Simulation summary

| crystal | symmetry | case | functional | remark | result |
|---|---|---|---|---|---|
| gas-phase reaction Ir(thd)(cod) + H2 → IrH(cod) + Hthd | - | cod: 1,5-cyclooctadiene, thd: 2,2,6,6-tetramethyl-3,5-heptanedionato | r²SCAN-D4//PBE0-D3(BJ) | not checked against measurements | ΔrH(298 K) 194.2 kJ mol⁻¹ |
| CaF2 | Fm-3m | interstitial H, in the lowest form on its migration path | GGA-PBEsol | a rival form or path lies close; not checked against measurements | relaxation volume ΔV<sub>rel</sub> of the -1 charge state, Fermi energy at the valence band edge 7.8 Å^3; charge-state -1 relaxation volume, Fermi level pinned to the conduction band edge -3.1 Å^3 |
| t-HfO<sub>2</sub> (space group P42/nmc) co-doped with 3.12% La and 3.12% Al on cation sites plus 1.56% compensating V_O per O site | - | stress-free, Hf<sub>30</sub>LaAlO<sub>63</sub> SQS supercell, one configuration | r²SCAN+rVV10 | this method missed its lab check; the tetragonal cell is distorted, and is tetragonal only on average | relative energy (polar Pca2_1 phase = 0) 10.8 meV per formula unit |
| bare (0001) surface of α-Al<sub>2</sub>O<sub>3</sub> | - | etch step CCl4(g) → CCl3 (near the surface, with no covalent bond to it) + Cl (on 1 Al), where the CCl3 is held as a cation (CCl4 breaking its C-Cl bond), simulation cell with a 1.37 nm² cross-section parallel to the surface | r²SCAN+rVV10 | not checked against measurements; the product is barely a minimum | energy of the product relative to the separated reactants -0.42 eV |
| α-cristobalite SiO<sub>2</sub>(101) slab with single (Q3) silanols at a coverage of 4.9 nm⁻² | - | Cl atom (in Cl3HOTa; bonded to Ta; Cl-Ta 2.26 Å) of the adsorbed product of the step O-TaCl4* + H2O → O-TaCl3(OH)* + HCl (earlier: TaCl5 binds at O-H and loses Cl as HCl), coverage = 0.61/nm2 | r²SCAN+rVV10 | the product may have lower forms | height z (z = 0 at the top heavy atom of the adsorbate-free surface) 2.7 Å |
| 4H-SiC | - | oxygen interstitial paired with a nitrogen interstitial, 4H polytype, charge +2, spin 1/2, about Cs symmetry, nucleus: Si with 4 C at 1.86 to 1.97 Å, 2.81 Å from the atom with the most spin, mean of 2 alike | HSE | the isotropic part lacks core polarization | weakest principal silicon-29 hyperfine coupling -33.1 MHz; ²⁹Si principal hyperfine coupling constant (intermediate in magnitude) -33.5 MHz; silicon-29 hyperfine interaction along the principal axis of strongest coupling -61.2 MHz |
| clean (010) surface of β-Ga<sub>2</sub>O<sub>3</sub> | - | C atom (in C5HF6O2; bonded to O and 2 C) of reacted hexafluoroacetylacetone (enol) (split into C5HF6O2 (on Ga and O) and H (on O)), coverage = 0.73/nm2 | r²SCAN+rVV10 | the surface is metastable, as it has a lower form; other products may be lower | bonded C–O distance 1.22 Å; shortest C-C bond distance 1.43 Å; d<sub>max</sub>(C–C) 1.57 Å; height z (z = 0 at the top heavy atom of the adsorbate-free surface) 2.2 Å |
| gaseous SbOCl | - | name: chlorooxoantimony | CCSD(T)//ωB97X-D3(BJ) | not checked against measurements | first vertical ionization energy 10.45 eV; adiabatic ionization potential 10.11 eV; EA (vertical) 1.58 eV; adiabatic electron affinity 1.86 eV; VDE of the anion 1.93 eV |
| a-HfO<sub>2</sub> with an OH site density of 6.7 sites/nm² | - | reaction O-H* + Ru(tmm)(CO)3 → O-Ru(CO)3(tmm·H)* (Ru(tmm)(CO)3 = tricarbonyl(trimethylenemethane)ruthenium) at a full inhibitor layer of acetylacetone (enol) (bound by Hacac + OH* → C5H7O2* + H2O; 3.3 per nm²), less one molecule per cell,, cell footprint 1.19 nm² | r²SCAN+rVV10 | an unconfirmed saddle; one patch of a glass that a learned potential made | d<sub>TS</sub>(H–C), reacting atoms 1.83 Å; d<sub>TS</sub>(Ru–O), reacting atoms 2.94 Å; d<sub>TS</sub>(O–H), reacting atoms 0.98 Å; d<sub>TS</sub>(Ru–C), reacting atoms 3.35 Å |
| tetragonal Mn-doped PbTiO<sub>3</sub> with the Mn_Ti–V_O pair sitting at its 180° (100) domain wall | - | biaxially clamped to SrTiO<sub>3</sub> along a and b, one defect of charge 0 per 65 Å² of wall, on sites (0.5, 0.5, 0.5) and (0.5, 0.5, 0) of the nonpolar prototype cell, wall translated as a flat plane | r²SCAN on r²SCAN+rVV10 geometries | not checked against measurements | domain-wall propagation barrier in the absence of the defect, at equal wall area 0.330 eV |
| an adlayer of N(CH3)2 on Al-terminated Al3Ta(110) | - | 1.4 nm² cell | optB88-vdW//rev-vdW-DF2 | not checked against measurements; a forced packing, past saturation | coverage-dependent average formation energy per adsorbate, θ = 6.5 nm⁻², relative to CH<sub>4</sub>, NH<sub>3</sub> and H<sub>2</sub> in the gas phase 1.52 eV |
| a-InGaZnO<sub>4</sub> cooled at a rate of 270 × 10¹² K/s | - | metal with a share of the trapped electrons at interstitial H (charge -1; with two electrons trapped on metals) | HSE06 ΔSCF on r²SCAN geometries | not checked against measurements; a learned potential made the glass; without the cell's charged background, about 0.2 eV higher per unit of positive charge; some sites include a lasting rearrangement of the glass; most sites are probably less stable than at charge +1 | average Ga 2p chemical shift at 8 gallium sites from the mean gallium binding energy in the defect-free film -0.35 eV; Ga 2p CLS (min. of 8 Ga sites, site BE minus average Ga BE in the defect-free film) -0.77 eV; XPS binding-energy shift of Ga 2p from the gallium average in the defect-free film (highest value among 8 sites where the probed atom is Ga) 0.05 eV |